Within RPBE, Li2Cd2Al (R-3m) (compare: elements) is found to have a band gap in RPBE of 0.00 eV. Within RPBE, TbMgNiH4 (P213) (compare: mixture) (remark: 4f levels left out) is found to have a band gap in RPBE of 0.00 eV. CaMgPb2 (Fm-3m) (compare: mixture) was studied in RPBE, where its band gap in RPBE equals 0.00 eV.